Compound & System & Functional & Remark & Result \\
\hline
a free-standing (011) film of 8 cation layers cut from monoclinic (P21/c) HfO2 & with 3 × (O replaced by NH) on each face per 37 Å² cell & LDA on r2SCAN+rVV10 geometries & not checked against measurements; sensitive to the arrangement of H & magnitude of the vacuum-level offset between the two faces 0.01 eV \\
m-Hf$_{0.5}$Zr$_{0.5}$O$_2$ (-111) slab in vacuum (P21/c, 3 cation layers) & cations ordered in alternating Hf and Zr planes, 4 H$_2$O per surface, in-plane cell area 44 Å² & LDA on r2SCAN+rVV10 geometries & not checked against measurements; some molecules are loosely bound and turn easily; sensitive to the arrangement of H & magnitude of the vacuum-level offset between the two faces 0.01 eV \\
a free-standing (011) film of 8 cation layers cut from monoclinic (P21/c) ZrO2 & with 3 H2O taken up on each face per 38 Å² cell & r2SCAN+rVV10 & not checked against measurements; sensitive to the arrangement of H & magnitude of the vacuum-level offset between the two faces 0.00 eV; ionisation energy change ΔIE from the bare film (bulk band-edge reference, two-face average) -0.31 eV \\
a free-standing (001) film of 6 cation layers cut from anatase (I41/amd) TiO2 & 2×2 cell, with 6 HF taken up on each face per 57 Å² cell & r2SCAN on r2SCAN+rVV10 geometries & not checked against measurements; some molecules are loosely bound and turn easily; sensitive to the arrangement of H & magnitude of the vacuum-level offset between the two faces 0.00 eV \\